Calculated properties

Formula & Space group & System & Functional & Average volume per atom [Å3/atom] \\
\hline
ordered Cd₀.₂₅Hg₀.₇₅S₀.₂₅Te₀.₇₅ & No. 38 & +1% (001) biaxial strain & Stillinger-Weber (force field) & 31.6 \\
Zn5Hg2Se7 & R3m & - & r²SCAN & 24.6 \\
Fe₆CoAl & No. 123 & - & GGA-PBEsol & 11.2 \\
ordered Sr₀.₅Ca₀.₅WO₄ & No. 82 & - & r²SCAN & 13.9 \\